Simulation summary

the exit-channel complex of the gas-phase Mo(CH3)3F3 + Al(CH3)3 → Mo(CH3)4F2 + Al(CH3)2F ligand exchange (multiplicity: singlet) was studied in ωB97M-V//ωB97X-D3(BJ) (remark: not checked against measurements), where its ΔH(298 K) relative to separated reactants equals -196.2 kJ mol⁻¹. an intermediate of the gas-phase protolysis RhF6 + CH3SH → Rh(CH3S)F5 + HF (quartet, whose only reacting bonds are the old Rh-F and the new H-F) was studied in PW6B95-D3(BJ)//ωB97X-D3(BJ) (remark: not checked against measurements), where its ΔH(298 K) relative to separated reactants equals -252.4 kJ mol⁻¹. the exit-channel complex of the gas-phase W(CH3)6 + AlH3 → WH(CH3)5 + AlH2(CH3) ligand exchange (multiplicity: singlet) was studied in PW6B95-D3(BJ)//ωB97X-D3(BJ) (remark: not checked against measurements), where its ΔH(298 K) relative to separated reactants equals -184.1 kJ mol⁻¹. Within PW6B95-D3(BJ)//ωB97X-D3(BJ), the reactant complex for gas-phase oxidative addition of CH3CH2I to Pt(PF3)3 to give Pt(C2H5)I(PF3)3 (multiplicity: singlet) (remark: not checked against measurements) is found to have a ΔH(298 K) relative to separated reactants of -46.1 kJ mol⁻¹.